Computed values

[optB88-vdW] Fe3 Ta2 V1 (P63/mmc, No. 194): DOS within ~0.4 eV of EF = 1.330 states/eV per atom, electron spin polarization in an energy window around EF = -11.92 %, max. atomic spin moment ms = 1.248 μ_B
[r2SCAN] Bi2 Ni1 O6 (P42/mnm, No. 136), FM spin arrangement: DOS within ~0.4 eV of EF = 0.320 states/eV per atom, electron spin polarization in an energy window around EF = -3.87 %, max. atomic spin moment ms = 1.597 μ_B